[r²SCAN] LaMgPd4Al2 (R-3m): elastic stiffness constant C11 = 169 GPa, elastic stiffness constant C12 = 96.1 GPa, elastic stiffness constant C13 = 73.6 GPa, elastic stiffness constant C33 = 146 GPa, elastic stiffness constant C44 = 27.9 GPa, elastic stiffness constant C14 = -5.5 GPa
[r²SCAN] Sr3NbO6 (P21/c, #14): elastic stiffness constant C11 = 173 GPa, elastic stiffness constant C12 = 85.5 GPa, elastic stiffness constant C13 = 72.5 GPa, elastic stiffness constant C22 = 174 GPa, elastic stiffness constant C23 = 64.8 GPa, elastic stiffness constant C33 = 155 GPa